Calculated properties

DFT-PBEsol run on AgNiAsCl (space group R3m) finished: DOS near EF (about ±0.2 eV) = 0.660 states/eV per atom, mean Fermi velocity ⟨vF⟩ = 2.812 10⁵ m/s
TPSS run on Ga₂AlNAs₂ (space group P3m1), +1.5% isotropic strain within the (0001) plane finished: DOS near EF (about ±0.2 eV) = 0.096 states/eV per atom
r2SCAN+rVV10 run on hafnium tantalum carbide (HfTaC₂) (space group P4/mmm) finished: DOS near EF (about ±0.2 eV) = 0.249 states/eV per atom, mean Fermi velocity ⟨vF⟩ = 8.619 10⁵ m/s
DFT-PBEsol run on delta2-MoN, +2.25% isotropic strain within the (0001) plane finished: DOS near EF (about ±0.2 eV) = 0.466 states/eV per atom, mean Fermi velocity ⟨vF⟩ = 6.773 10⁵ m/s, total energy per atom referenced to zero strain = 20.11 meV atom⁻¹, direction-averaged in-plane stress σip (positive for tension) = 14.45 GPa